(EtCp)2Ru adsorbed on clean Pd(111), molecular adsorbate, areal density 0.95 nm⁻²
functional: r2SCAN+rVV10
remark: partly dissociated, with a bond stretched by over 18%
minimum Ru-Pd distance between adsorbate Ru and surface Pd: 2.50 Å
minimum C-Pd distance between adsorbate C and surface Pd: 2.07 Å
maximum adsorption-induced Ru–C bond length change: 1.742 Å
largest adsorption-induced change in C-C bond length: 0.049 Å
maximum adsorption-induced C–H bond length change: 0.027 Å